Computed values

Task: estimate the SevenNet-0 (machine-learned potential) result for ZrSiC2 [P63mc].
Answer: VRH shear modulus G 64.59 GPa, E_Hill 174.3 GPa, C11 303.9 GPa, C12 148.1 GPa, C13 146.9 GPa and C33 250.2 GPa

Q: What does rev-vdW-DF2 give for Cr2PtSe2Te4 [P3m1] ((0001)-plane biaxial strain: -1.5%)?
A: The V/N is 23 Å³/atom.

Q: What does PBEsol give for Ge3Si [P3m1] (+3.6% [1-100]/[0001] shear strain) (remark: without LO-TO splitting)?
A: The highest phonon wavenumber at q = 0 (without LO–TO splitting) is 395 cm^-1.

Task: estimate the r²SCAN result for Ca5Ga2As6 [Pbam] (-1.2% biaxial strain in the (100) plane).
Answer: maximum first-shell bond length around gallium 2.677 Å and strain component in the direction normal to (100) 0.534 %